{"formula": "Ti6CN5", "sg": "P2/m", "case": "V substituting for Ti (site 1 of 4), 8.33% V", "xc": "r²SCAN", "a-axis lattice constant [angstrom]": 5.205, "unit-cell edge length b [angstrom]": 2.997, "cell length c [angstrom]": 7.345, "average distance from the impurity site to the 6 nearest atoms [angstrom]": 2.119, "change in cell volume per atom [%]": -0.812}
{"formula": "Pb2S3Sn", "sg": "No. 11", "case": "aluminum-on-lead substitution (site 2 of 2), 1-in-8 replacement", "xc": "PBE", "a-axis lattice constant [angstrom]": 7.225, "unit-cell edge length b [angstrom]": 4.254, "cell length c [angstrom]": 10.10, "average distance from the impurity site to the 6 nearest atoms [angstrom]": 2.509, "change in cell volume per atom [%]": -2.215}